First-principles data

At the ωB97M(2)//PBE0-D3(BJ) level, the gas-phase reaction NbO(OH)3 → NbO(OH)2 + OH (remark: not checked against measurements) shows a BDE at 298 K of 498.7 kJ/mol.
At the PBE0-D3(BJ) level, the gas-phase reaction InCl2(OAc) → InCl2 + OAc shows a d(In-O) to the leaving ligand in the reactant of 2.170 Å, a total Wiberg-Mayer bond index to the leaving ligand of 0.76, a net Bader charge on the leaving group in the reactant of -0.63 e and an electronic bond dissociation energy without fragment relaxation of 395 kJ/mol.
At the HSE06 ΔSCF on r2SCAN geometries level, an O atom (neighbours Ga at 1.86 Å (which has 4 O), Ga at 1.97 Å (5 O), In at 2.11 Å (6 O); 2.4 Å from the defect) at an O vacancy (charge 0; the missing O was bonded to 2 Ga and 1 Zn; nearest metals Zn at 1.5 Å, Ga at 1.6 Å, Ga at 2.3 Å, Ga at 2.5 Å and Ga at 3.4 Å) in amorphous multicomponent oxide with In, Ga and Zn cations in a mole ratio of 2:1:1 (remark: not checked against measurements; a learned potential made the glass) shows an O 1s binding energy relative to the average for oxygen in the defect-free film of 0.08 eV.
According to hybrid DFT (HSE06), a •C≡Si3 center with H added close to the SiO$_2$/4H-SiC{0001} interface of model 3 (0.9 Å into the 4H-SiC from interface 2, the C face, (000-1), of 4H-SiC against SiO2) (remark: one site in one model; a lower structure may be missing; this method missed its lab check) has an energy released on binding a free H atom, with the defect in charge state 0 both before and after of 4.38 eV, a binding energy relative to an isolated H atom (positive if bound) with the Fermi level at the 4H-SiC valence band maximum of 4.38 eV, a BE w.r.t. free H atom (positive = bound, midgap E$_F$ in 4H-SiC) of 4.38 eV and a hydrogen binding energy referenced to the isolated atom in the n-type limit (Fermi energy at the CBM of 4H-SiC, positive if favorable) of 3.21 eV.
According to DFT-LDA, wurtzite AlN co-doped with Mg (16.7% of cation sites) and Ta (8.33% of cation sites) ((0001) film at -1% biaxial strain, one quasi-random Al36Mg8Ta4N48 cell, lowest unconstrained path found for polarization reversal in 48 formula units) (remark: not checked against measurements) has an energy barrier for polarization reversal of 86.4 meV per formula unit.
At the DFT (r2SCAN) level, O diffusion along the Σ13 (510)[001] symmetric tilt grain boundary in bcc Mo (remark: this method missed its lab check; the saddle lies below the minimum in this method, so it's no true barrier) shows a change in diffusion activation energy from bulk to boundary (direction of lowest activation energy) of 0.66 eV and an activation enthalpy of s·δ·D$_{gb}$ relative to volume diffusion, lowest-energy direction of -1.98 eV.
At the r2SCAN-D4//rev-vdW-DF2 level, solid HfSn(OtBu)6 (molecular crystal, space group P3, 3 formula units per primitive cell) (remark: the same calculation in rev-vdW-DF2 missed its lab check on differences between like compounds) shows a sublimation energy at 0 K without ZPE of 115.7 kJ/mol, an estimated sublimation enthalpy ΔH$_{sub}$ at 298 K (static ΔE$_{sub}$ − 2RT) of 110.7 kJ/mol and a D4 contribution to ΔE$_{sub}$ (static) of 90.9 kJ/mol.
At the PBE0-D3(BJ)//ωB97X-D3(BJ) level, the gas-phase dissociative ionization e⁻ + W(O)H → WO + H⁺ + 2 e⁻ (remark: not checked against measurements; a ground state's spin is unsure) shows a thermodynamic threshold energy at 0 K of 16.50 eV.
At the r2SCAN+rVV10 level, cubic zinc-blende AlN with 6.25% of the cations substituted by B (stress-free, one quasi-random Al45B3N48 cell) (remark: not checked against measurements) shows a lattice parameter a of 4.321 Å.
At the DFT (r2SCAN) level, an O atom (bonded to 2 In and 1 Zn at 1.91 to 2.16 Å) in amorphous phase of InGaZnO$_4$ (270 K/ps quench) (defect-free, quenched sample 5) (remark: such values missed their lab check; a learned potential made the glass) shows a C_Q(¹⁷O) of 2.19 MHz and an asymmetry parameter η of the electric field gradient tensor of 0.87.
At the DFT (r2SCAN) level, wurtzite Al0.67Sc0.33N with Gd on 12.5% of the cation sites (stress-free, one quasi-random Al26Sc16Gd6N48 cell, single domain) (remark: not checked against measurements) shows a second-order elastic constant C11 of 258 GPa, a second-order elastic constant C12 of 142 GPa, a second-order elastic constant C13 of 125 GPa, a second-order elastic constant C33 of 193 GPa and a second-order elastic constant C44 of 92 GPa.
According to rev-vdW-DF2, the elementary step CH$_2$CH(C)O* + O* → CHCH(C)O* + OH* on Rh(211) has a C-H bond length in the transition state (breaking bond) of 1.37 Å, a hydrogen-oxygen distance in the activated complex (bond being formed) of 1.36 Å, a rigid-slab imaginary frequency at the first-order saddle point, given as a positive number of 1508 1/cm, a q$_{ads}$(TS), net Bader charge of -1.43 e and a zero-point energy correction to the forward activation energy of -0.21 eV.
At the DFT (r2SCAN) level, a free-standing 1.87 nm thick (101) film of CuAl2 (space group I4/mcm) (30 atomic layers, both faces Al-terminated and cut 0.34 Å above the next Cu layer, 300 K, current along [1-1-1], by projection on atomic spheres) shows a proportion of the total ballistic conductance G$_{bal}$ in atomic plane 7 from the top (a plane of aluminum) of 2.1 %, a proportion of the total ballistic conductance G$_{bal}$ in atomic plane 8 from the top (a plane of copper) of 5.6 %, a proportion of the total ballistic conductance G$_{bal}$ in atomic plane 9 from the top (a plane of aluminum) of 2.4 %, a proportion of the total ballistic conductance G$_{bal}$ in atomic plane 10 from the top (a plane of aluminum) of 2.4 %, a proportion of the total ballistic conductance G$_{bal}$ in atomic plane 11 from the top (a plane of copper) of 5.8 % and a proportion of the total ballistic conductance G$_{bal}$ in atomic plane 12 from the top (a plane of aluminum) of 2.1 %.
At the PBEsol on rescaled r2SCAN geometries level, the He–vacancy complex in tungsten (space group Im$\bar{3}$m) (vacancies in equilibrium, under 1 bar of He, if no compound forms) (remark: not checked against measurements) shows a log10 of the equilibrium concentration of dissolved He in atoms per host atom at 100 °C of -73.4, a log10 of the equilibrium concentration of dissolved He in atoms per host atom at 400 °C of -43.4 and a log10 of the equilibrium concentration of dissolved He in atoms per host atom at 800 °C of -29.5.
At the RPBE//rev-vdW-DF2 level, CH$_3$NC(CH$_3$)NCH$_2$* → CH$_3$NC(CH$_3$)NCH* + H* on Co/Si-terminated CoSi(100) shows an energy barrier for the surface reaction from the adsorbed initial state of 0.97 eV and an apparent activation energy relative to the gas-phase reactant of -0.85 eV.
At the ωB97M-V/C-PCM//B3LYP-D4 level, the conversion of H$_2$O and Ge(OH)(GeH$_3$)(SiH$_3$)$_2$ to Ge(OH)$_2$(GeH$_3$)(SiH$_3$) and SiH$_4$ in an aqueous medium (undissociated molecules at 1 mol/L in pure water, no explicit solvent) (remark: checked against only a few measurements) shows a free-energy change ΔG from reactants to products at 25 °C of -27.6 kJ/mol.
According to r2SCAN ΔSCF on r2SCAN+rVV10 geometries, a Mg atom (bonded to 10 C, and to O of the surface) of intact adsorbed MgCp2 on Si(100)-(2×1) with every dimer capped by one OH and one H, the OH groups aligned on one side of the row (coverage 0.85 per nm²) (remark: not checked against measurements) has a core-level Mg 2p3/2 binding-energy shift (relative to Mg bonded to 10 C in gaseous MgCp2) of -1.26 eV, an initial-state part of the Mg 2p3/2 shift (relative to Mg bonded to 10 C in gaseous MgCp2) of -0.20 eV and a final-state (screening) part of the Mg 2p3/2 shift (relative to Mg bonded to 10 C in gaseous MgCp2) of -1.06 eV.
According to optB88-vdW//r2SCAN+rVV10, bis(ethylbenzene)molybdenum adsorbed on a full inhibitor layer of butylphosphonic acid (bound by BuPO3H2 → PC4H10O3* + ½ H2; 5.6 per nm²) on pristine (100) surface of TiN (1.78 nm² cell) (remark: not checked against measurements) has a molecular adsorption energy (negative if bound) of -0.73 eV.
According to ωB97M(2)//PBE0-D3(BJ), the gas-phase reaction Hf(hmds)(OMe)3 → Hf(OMe)3 + hmds (hmds: bis(trimethylsilyl)amido) (remark: not checked against measurements) has a BDE at 298 K of 475.4 kJ/mol.
According to hybrid DFT (HSE06), V_O near the a-Al$_2$O$_3$/a-In$_3$GaZn$_2$O$_8$ interface (3.9 Å into the amorphous In3GaZn2O8 from interface 1, at a site bonded to 1 Ga + 2 In + 1 Zn) (remark: one site in one model; one charge is only metastable; the defect moves or rebonds away from this site; not converged with the cell's size; a charge may be bound only by the small cell; a lower structure may be missing; this method missed its lab check) has a thermodynamic transition level ε(+2/+1) relative to the valence band maximum of amorphous In$_3$GaZn$_2$O$_8$ of 3.56 eV, a trap depth below the conduction band of amorphous In$_3$GaZn$_2$O$_8$, +2/+1 transition of -1.29 eV, a thermodynamic transition level ε(+2/+1) relative to the valence band maximum of amorphous Al$_2$O$_3$ of 3.41 eV and a trap depth below the conduction band of amorphous Al$_2$O$_3$, +2/+1 transition of 2.03 eV.
According to DFT (r2SCAN), K interstitial in a-MgAl$_2$O$_4$ (charge +1, Fermi level at mid-gap, mean over cells' lowest sites) (remark: not checked against measurements; a learned potential made the glass) has a solution energy relative to bulk K of -1.13 eV and a solution energy relative to an isolated K atom of -1.97 eV.
At the hybrid DFT (HSE06) level, an O-site vacancy (V$_{\mathrm{O}}$) in magnesium oxide (space group Fm$\bar{3}$m) (charge +1, spin 1/2, about Oh symmetry, nucleus: O with 6 Mg at 2.10 to 2.11 Å, 3.57 Å from the atom with the most spin, mean of 24 alike) shows a ¹⁷O A-tensor eigenvalue of smallest magnitude of -0.66 MHz, a ¹⁷O principal hyperfine coupling constant (middle by magnitude) of -0.68 MHz, an oxygen-17 hyperfine interaction tensor eigenvalue farthest from zero of -0.96 MHz and a core contribution to the ¹⁷O Fermi contact term of -0.01 MHz.
At the PBE0-D3(BJ)//ωB97X-D3(BJ) level, the capture of a free electron by vapor-phase Rh(CO)$_3$(NO) with dissociation to Rh(CO)$_3$⁻ + NO (remark: not checked against measurements) shows a thermodynamic threshold energy at 0 K of -0.87 eV.
According to hybrid DFT (HSE06), an O vacancy in amorphous In-Ga-Zn oxide (In:Ga:Zn = 1:3:2) (168-atom sample no. 6) (remark: a learned potential made the glass; not checked against measurements; the RPA puts such levels lower in energy) has an E$_c$ − E(+2/0), lowest-energy site for each charge state of 0.09 eV.
At the a collision-limit estimate on PBE0-D3(BJ) level, the gas-phase reaction Ru(CO)4(thf) → Ru(CO)4 + THF (thf: tetrahydrofuran) (remark: not checked against measurements; at the collision or kT/h limit) shows a log10 of an upper bound on the high-pressure rate constant in s⁻¹ at 300 °C of 13.1.
According to rev-vdW-DF2, an adlayer of CHC on Ir(111) (1.03 nm² cell) (remark: the surface itself rearranges) has a surface work function at 8.7 adsorbates/nm² of 4.20 eV and a mean net charge per adsorbate from Bader analysis, coverage 8.7 per nm² of -0.41 e.
According to r2SCAN ΔSCF on r2SCAN+rVV10 geometries, a surface Hf atom (bonded to 6 O, and to O of the adsorbate; 1.2 Å below the adsorbate-free surface's top heavy atom) beside intact adsorbed acetic acid on bare monoclinic HfO2(001) (coverage 0.95 per nm²) (remark: its lab check passed, but had no case like this; the surface is metastable, as it has a lower form; its calibration, in a metal, may not carry over; at best metastable, as a reacted form is lower; a bond of the surface opens; less sure for a transition metal in a compound) has a Hf 4f7/2 binding energy (referenced to the vacuum level of the adsorbate-free surface, calibrated to one measured line) of 22.23 eV.
According to r2SCAN-D4//ωB97X-D3(BJ), the gas-phase dissociation HfCl(NMe2)3 → HfCl(NMe2)2 + NMe2 (remark: not checked against measurements) has a ΔE$_{diss}$(0 K) of 3.96 eV.
According to ωB97M-V/C-PCM//B3LYP-D4, the aqueous cleavage of the Si-O bond of Si(CH2Cl)(OH)2-OSiH3 (a cluster model of a low-k film or a silane's monolayer) by HF2⁻ (3 further explicit waters, etchant at 1 mol/L, associative path) (remark: this method missed its lab check) has a free energy of activation ΔG$_{act}$ (25 °C, max. rise from reactants or any prior minimum) of 54.0 kJ/mol and a log10 of the reaction rate per bond in 1/s from the Eyring equation at 25 °C with 1 M etchant of 3.3.
According to ωB97X-D3(BJ), gaseous NbO(OH)⁻ (quartet, anion of: hydroxooxoniobium) (remark: a ground state's spin is unsure) has a Hirshfeld partial charge on niobium of -0.05 e, a partial charge (Hirshfeld) of the lone O on central Nb of -0.58 e, a Hirshfeld charge on the hydroxyl group of -0.37 e, a Hirshfeld spin on Nb of 2.95, a Hirshfeld spin population ρ$_{spin}$ of the single-atom O substituent on the central Nb of 0.00 and a Hirshfeld spin population on the hydroxo ligand of 0.05.
According to r2SCAN + Landauer transport, the bcc Mo(110) / 3 atomic planes of Ta-terminated rock-salt TaN(111) / hcp Ru(0001) junction (listed from the bottom up, matched at 10:9:12 surface cells, strained by up to 2.5%, each crystal's close-packed rows turned from the last one's by 0° then 29°) (remark: this method missed its lab check on sharp joins of pure metals; an idealized interface) has an AR of 1.68 fΩ m², an average electron reflection coefficient, incident from the bottom Mo of 62.9 %, a mean probability of electron backscattering into the upper Ru for incidence from that side of 76.0 % and an areal Landauer conductance of 0.4133 ×10¹⁵ S/m².
According to hybrid DFT (HSE06), an O vacancy with added N near the interface of amorphous SiO2 on amorphous InGaZnO4 (0.3 Å into the amorphous SiO2 from interface 1) (remark: one site in one model) has a spin-only total magnetic moment of the supercell, charge state +3 of 2 μB, a shortest bond distance from the N atom, to a neighbouring O, charge state +3 of 1.249 Å, a net atomic charge on the N atom from IAO population analysis, charge state +3 of -0.02 e and a peak single-atom spin from Hirshfeld population analysis, on N, in the +3 charge state of 1.25 μB.